Computed values

crystal, symmetry, case, theory, remark, result
AlCuCo, No. 156, -, WC, doubtful, magnetic moment per atom 0.3 μB/atom
FeHfH2, No. 65, -, DFT (PBE), doubtful, density of states within about 0.2 eV of the Fermi energy 0.549 states/eV per atom
SnPbO2, -, "2D sheet, +1.5% uniaxial strain along the shortest lattice vector", r2SCAN meta-GGA, doubtful, ionisation energy 6.0 eV
In2Sc2YN5, No. 8, (001) in-plane biaxial strain of +1%, DFT (PBEsol), -, atomic volume 13 A^3/atom
Li2PbTiO4, I-4m2, -, DFT (PBEsol), -, atomic volume 12 A^3/atom
TiZrSn2O6, No. 99, -, r2SCAN meta-GGA, -, mass density 5.710 g/cm^3; average nearest-neighbor distance 1.998 Å; lattice constant a 5.566 Å; c lattice constant 4.435 Å; shortest Sn nearest-neighbor distance 2.385 Å
FeCrNa2F6, No. 12, -, DFT (PBE), without LO-TO splitting, top zone-centre optical mode 464 1/cm
VMn2Cs3O6, No. 2, -, r2SCAN meta-GGA, -, maximum local spin moment 3.640 μ_B
In4La3Ge, No. 140, (110) in-plane biaxial strain of +0.75%, DFT (PBEsol), -, strain along the (110) plane normal -1.028 %
ordered Ge0.9Si0.1, No. 160, -, GFN1-xTB (tight binding), -, atomic volume 24 A^3/atom
Al2LaGe2, No. 164, (0001) in-plane biaxial strain of -1.5%, PET-MAD-S 1.6 (machine-learned potential), without LO-TO splitting, top zone-centre optical mode 315 1/cm
SnZn4SiO8, No. 82, -, MACE-MPA-0 (machine-learned potential), -, bulk modulus B 110 GPa
GeSiC2, P-6m2, +0.5% uniaxial strain along [0001], PBEsol+D3(BJ)-ATM, -, total (electronic + ionic) dielectric constant 20
LaPbAlTiO6, F-43m, -, DFT-LDA, -, heat of formation -3.1 eV per atom
WSSe, -, sheet, SCAN, doubtful, ionisation energy 6.0 eV
Al2PtCo, No. 225, -, r2SCAN meta-GGA, -, bulk modulus B 184 GPa